| Formula | Symmetry | Functional | Result | measured |
|---|---|---|---|---|
| HfRu4Y3 | R-3m | r²SCAN | reflectance at a wavelength of 450 nm 37 %; reflectance at a wavelength of 550 nm 45 %; reflectance at a wavelength of 633 nm 49 %; reflectance at a wavelength of 650 nm 49 % | - |
| Au5MgZn6 | Immm | r²SCAN | reflectance at a wavelength of 450 nm 69 %; reflectance at a wavelength of 550 nm 73 %; reflectance at a wavelength of 633 nm 76 %; reflectance at a wavelength of 650 nm 76 % | - |
| Tutton salt Rb2Mn(SO4)2·6H2O | - | r2SCAN+U shifted to the HSE06 gap | long-wavelength limit of the optical refractive index n∞ 1.50; high-frequency dielectric constant 2.25; real refractive index (589 nm) 1.51; birefringence Δn at long wavelengths 0.011; optical anisotropy Δn (589 nm) 0.011; Abbe number (νd) 81 | refractive index = 1.488 (single crystal, at 670.8 nm, greatest principal value, 298 K, prism method), size of the birefringence = 0.014 (monoclinic Tutton's salt, single crystal, at 589 nm) |
| Mo6Te8Y | R-3 | r2SCAN+rVV10 | mean imaginary part of the interband dielectric function from 800 to 2500 nm 7.8 | - |
| Ni9SiTi2 | P4/mmm | r²SCAN | resistivity–mean free path product along the worst axis 109 ×10⁻¹⁶ Ω m² | - |
| As2CaF12 | P-4m2 | r2SCAN+rVV10 shifted to the HSE06 gap | direct absorption onset at α = 1 μm⁻¹ 8.75 eV; computed blueshift of the absorption onset from the bandgap 0.75 eV; direct absorption onset at α = 10 μm⁻¹ 9.01 eV; α_dir(589 nm) 0.00 per μm; ideal solar conversion efficiency of a 0.5 micron thick PV cell without phonon-assisted absorption 0.0 % | - |
| BiNi6Sc12 | Im-3 | r²SCAN | real part of the dielectric function at 633 nm 6.5; imaginary part of the dielectric function at 633 nm 21 | - |
| CoRuSc4 | P4/mmm | r²SCAN | bulk modulus 81 GPa | - |
| Mn4Sc2Si5 | Ibam | r²SCAN | maximum local spin magnetic moment μ_spin within a sphere 2.74 μ_B; energy difference E_non-AM − EAM between the most stable non-altermagnetic and altermagnetic orders -68 meV per magnetic atom | - |
| CuGa2La | Cmmm | r²SCAN | Fermi-level DOS projected onto La 5d orbitals (per eV per La atom) 1.09; Fermi-level DOS projected onto La 4f orbitals (per eV per La atom) 0.088; Fermi-level DOS projected onto Cu 3d orbitals (per eV per Cu atom) 0.20; Fermi-level DOS projected onto Ga 4s orbitals (per eV per Ga atom) 0.037; Fermi-level DOS projected onto Ga 4p orbitals (per eV per Ga atom) 0.51 | - |
| AgBaSb2Zn | I-4m2 | r2SCAN+rVV10 | 5s orbital population per Sb atom (occupied states) 1.8; EF-referenced center of mass of the occupied Sb 5s partial DOS -9.34 eV; 5p orbital population per Sb atom (occupied states) 4.4; EF-referenced center of mass of the occupied Sb 5p partial DOS -2.61 eV | - |
| AuGe3La2Pd4 | P-4m2 | r²SCAN | resistivity–mean free path product along the worst axis 22.7 ×10⁻¹⁶ Ω m² | - |
| La2Pt4Ga3Ge | P-4m2 | r²SCAN | 4s orbital population per Ga atom (occupied states) 1.2; EF-referenced center of mass of the occupied Ga 4s partial DOS -6.87 eV; 4p orbital population per Ga atom (occupied states) 2.1; EF-referenced center of mass of the occupied Ga 4p partial DOS -3.33 eV; 4s orbital population per Ge atom (occupied states) 1.4; EF-referenced center of mass of the occupied Ge 4s partial DOS -8.98 eV | - |
| Ba2GeO4 | Pna21 | r²SCAN | Ge–O nearest-neighbor distance 1.75 Å; Ba–O nearest-neighbor distance 2.55 Å | - |
| AuGeS | Pca21 | r²SCAN | formation energy per atom -0.13 eV per atom | - |
| Br6Cl2In2Mn | C2/m | r2SCAN+U+rVV10 | electron density-of-states effective mass 0.44 m0; effective density of states at the conduction band edge at 300 K 7.4e+18 per cm³; splitting between the lowest CB and the next like-spin CB 0.62 eV; hole eff. mass 17 m0; hole density-of-states effective mass 9.6 m0; VB effective density of states at 300 K 7.5e+20 per cm³ | - |